Calculated properties

Compound & Symmetry & Method & Result \\
\hline
ScMnRhPt & F-43m & MACE-MPA-0 (machine-learned potential) & G$_{VRH}$ 32.31 GPa; E$_{Hill}$ 90.80 GPa; elastic constant C$_{11}$ 165.3 GPa; elastic constant C$_{12}$ 156.4 GPa; elastic constant C$_{44}$ 87.42 GPa; Hill-averaged Poisson ratio 0.405 \\
Li2TiF6 & P-31m & SevenNet-0 (machine-learned potential) & G$_{VRH}$ 31.42 GPa; E$_{Hill}$ 79.35 GPa; elastic constant C$_{11}$ 92.70 GPa; elastic constant C$_{12}$ 31.54 GPa; elastic constant C$_{13}$ 36.13 GPa; elastic constant C$_{33}$ 111.6 GPa \\
Ti3ZnC2 & P63/mmc & PET-MAD-S 1.6 (machine-learned potential) & G$_{VRH}$ 86.63 GPa; E$_{Hill}$ 217.2 GPa; elastic constant C$_{11}$ 307.7 GPa; elastic constant C$_{12}$ 89.72 GPa; elastic constant C$_{13}$ 89.69 GPa; elastic constant C$_{33}$ 198.1 GPa \\
ScNiAl2 & Cmcm & PET-OMAD-S (machine-learned potential) & G$_{VRH}$ 57.88 GPa; E$_{Hill}$ 146.2 GPa; Hill-averaged Poisson ratio 0.263; longitudinal sound speed in the polycrystalline material 6.553 km s⁻¹; transverse elastic wave velocity in the polycrystal 3.715 km s⁻¹; Debye temperature Θ$_{D}$ from the average sound velocity 492.2 K \\